Computed values

Within DFT (r2SCAN), Rh2Ag5F12 (space group C2/m) is found to have an electron mass parallel to the a-axis of 3.7 m₀ and an effective electron mass in the b direction of 6.5 m₀.
Sr2CN2I2 (space group C2/m) was studied in r2SCAN+rVV10, where its shortest C–N bond length equals 1.23 Å, its shortest Sr–N bond length equals 2.61 Å and its shortest Sr–I bond length equals 3.28 Å.
Hf4ON (space group P21/c) was studied in DFT (r2SCAN), where its σ_abs/V for a small spherical nanoparticle in water at λ = 400–700 nm equals 17 μm²/μm³ and its σ_abs/V for a small spherical nanoparticle in water at λ = 700–1350 nm equals 6.5 μm²/μm³.
Y5CTe4 (space group I4) was studied in r2SCAN+rVV10, where its reflectance trough wavelength equals 720 nm and its reflectance at the local minimum of the reflection spectrum equals 16 %.
olivine-type lithium lutetium silicate was studied in DFT (r2SCAN), where its bandgap (r2SCAN, SOC not included) equals 5.42 eV.
Within DFT (r2SCAN), In4Zn3MgCa2 (space group P-4m2) is found to have an E_form of -0.3 eV atom⁻¹.
Within DFT (r2SCAN), Zn2Gd (space group Imma) is found to have a product of resistivity and electron mean free path along the least favourable axis of 16.0 ×10⁻¹⁶ Ω m² and a current spin polarization of 10 %.
Cu2BiNaO4 (space group P4/nmm) was studied in DFT (r2SCAN), where its conduction-band effective mass parallel to the ab plane equals 1.4 m₀ and its c-axis electron effective mass equals 9.1 m₀.
Within r2SCAN+rVV10, GaLiKI3 (space group P2_1/m) is found to have a Vzz at the K nucleus of 0.63 ×10²¹ V/m², a K quadrupolar asymmetry parameter ηQ of 0.14, a size of the K NMR quadrupolar coupling CQ of 0.921 MHz, a position of the highest-frequency peak in the potassium NQR spectrum of 0.462 MHz, a Vzz at the Li nucleus of -0.037 ×10²¹ V/m² and a Li quadrupolar asymmetry parameter ηQ of 0.70.
Within r2SCAN+SOC, IrMnCrGe (space group F-43m) is found to have a spin magnetization of 0.35 T.
Zn2Rh3 (space group P4/mmm) was studied in DFT (r2SCAN), where its average Bader volume of Rh equals 15.5 Å3 and its average Bader volume of Zn equals 10.3 Å3.
Ti2Bi (space group Cmcm) was studied in DFT (r2SCAN), where its Vzz at the Bi nucleus equals -7.80 ×10²¹ V/m², its Bi quadrupolar asymmetry parameter ηQ equals 0.49, its size of the Bi NMR quadrupolar coupling CQ equals 79.6 MHz and its position of the highest-frequency peak in the bismuth NQR spectrum equals 13.0 MHz.
NbTiSr2O6 (space group P4/mmm) was studied in r2SCAN+U, where its reflectivity at 450 nm equals 9 %, its reflectivity at 550 nm equals 5 %, its reflectivity at 633 nm equals 1 % and its reflectivity at 650 nm equals 0.0 %.
Y2Au3Ga5 (space group Cmc21) was studied in DFT (r2SCAN), where its 4d-projected electron count per Y site in the occupied bands equals 2.2, its band center ε_4d − EF of occupied Y states equals -2.84 eV, its 5d-projected electron count per Au site in the occupied bands equals 9.5, its band center ε_5d − EF of occupied Au states equals -5.57 eV, its 4s-projected electron count per Ga site in the occupied bands equals 1.2 and its band center ε_4s − EF of occupied Ga states equals -6.63 eV.
HfZnPN (space group R-3m) was studied in r2SCAN shifted to the HSE06 gap, where its refractive index n (λ → ∞) equals 3.31, its electronic contribution to the dielectric constant equals 10.9, its index of refraction n for 589 nm light equals 3.86, its long-wavelength refractive-index anisotropy equals 0.238, its 589 nm birefringence equals 0.171 and its lowest photon energy with direct absorption coefficient α_dir ≥ 1 μm⁻¹ equals 2.00 eV.
Within r2SCAN+rVV10, HfSe2O8 (space group P-3m1) is found to have a pressure coefficient of the band gap dE_g/dP of -1.2 meV/GPa, a computed bandgap volume deformation potential αV of 0.04 eV, a computed V(∂Eg^dir/∂V) of 0.30 eV and a bulk modulus (K) of 35.7 GPa.
Within DFT (r2SCAN), Rh3Zn2Si (space group Cmmm) is found to have a bulk modulus B0 of 215 GPa.
Dy2Al3Ge4 (space group Cmce) was studied in DFT (r2SCAN), where its 4p-projected electron count per Ge site in the occupied bands equals 3.0 and its band center ε_4p − EF of occupied Ge states equals -3.57 eV.
RbK2IrO2 (space group Pnnm) was studied in r2SCAN shifted to the HSE06 gap, where its lowest photon energy with direct absorption coefficient α_dir ≥ 1 μm⁻¹ equals 2.77 eV, its computed onset energy in excess of the band gap Eg equals 0.02 eV, its lowest photon energy with direct absorption coefficient α_dir ≥ 10 μm⁻¹ equals 3.52 eV, its direct absorption coefficient at 589 nm equals 0.00 per μm and its limiting efficiency of a 0.5-micrometre-thick solar cell based on the direct absorption spectrum equals 5.5 %.
Sc3O4I (space group Cmcm) was studied in DFT (r2SCAN), where its computed Eg equals 3.9 eV.
Within DFT (r2SCAN), Ga3AuCa2 (space group Cm) is found to have a bare Drude plasma energy of 4.02 eV, a lowest principal unscreened plasma frequency of 3.46 eV, a lowest-energy plasmon of 12.78 eV, a −ε1/ε2 at 633 nm of 0.01, a solar absorptance of an opaque sample of 43 % and a luminous transmittance T_lum for a 10 nm thin film of 21 %.
Ta2EuO6 (space group P4/mmm) was studied in DFT (r2SCAN), where its product of resistivity and electron mean free path along the least favourable axis equals 317 ×10⁻¹⁶ Ω m².
Within r2SCAN shifted to the HSE06 gap, Sr2Pt(OH)8 (space group P21/c) is found to have a refractive index n (λ → ∞) of 1.76, an electronic contribution to the dielectric constant of 3.09, an index of refraction n for 589 nm light of 1.78, a long-wavelength refractive-index anisotropy of 0.017, a 589 nm birefringence of 0.017 and an Abbe number Vd of 42.
Within DFT (r2SCAN), ZrNbCr4 (space group F-43m) is found to have an average volume per atom of 14 Å³/atom.
Within r2SCAN+rVV10, delafossite ErKSe2 is found to have an energy separation between the two highest valence bands of 0.00 eV.
Within DFT (r2SCAN), ThScZn2Ga2 (space group P-3m1) is found to have a Vzz at the Th nucleus of -12.6 ×10²¹ V/m², a Th quadrupolar asymmetry parameter ηQ of 0.00, a size of the Th NMR quadrupolar coupling CQ of 944 MHz, a position of the highest-frequency peak in the thorium NQR spectrum of 283 MHz, a Vzz at the Sc nucleus of -1.76 ×10²¹ V/m² and a Sc quadrupolar asymmetry parameter ηQ of 0.00.
CdCu2SiSe3S (space group Cm) was studied in DFT (r2SCAN), where its energy separation between the two highest valence bands equals 0.00 eV.
LaIr2Ge4 (space group Pnma) was studied in DFT (r2SCAN), where its product of resistivity and electron mean free path along the least favourable axis equals 62.0 ×10⁻¹⁶ Ω m².
Pd9Cu2Sb (space group P4/mmm) was studied in DFT (r2SCAN), where its σ_abs/V for a small spherical nanoparticle in water at λ = 400–700 nm equals 17 μm²/μm³ and its σ_abs/V for a small spherical nanoparticle in water at λ = 700–1350 nm equals 3.6 μm²/μm³.
Within DFT (r2SCAN), alpha-neptunium is found to have an average partial charge on neptunium by Bader partitioning of 0.00 e.
Within r2SCAN+rVV10, Cd3MgTe4 (space group Amm2) is found to have a 4d-projected electron count per Cd site in the occupied bands of 10, a barycentre of the filled part of the Cd 4d band referenced to the valence band edge Ev of -8.18 eV, a 5s-projected electron count per Te site in the occupied bands of 1.9, a barycentre of the filled part of the Te 5s band referenced to the valence band edge Ev of -10.62 eV, a 5p-projected electron count per Te site in the occupied bands of 5.1 and a barycentre of the filled part of the Te 5p band referenced to the valence band edge Ev of -1.87 eV.
Within DFT (r2SCAN), cubic perovskite potassium calcium fluoride is found to have an average partial charge on potassium by Bader partitioning of 0.91 e, an average partial charge on calcium by Bader partitioning of 1.65 e and an average partial charge on fluorine by Bader partitioning of -0.85 e.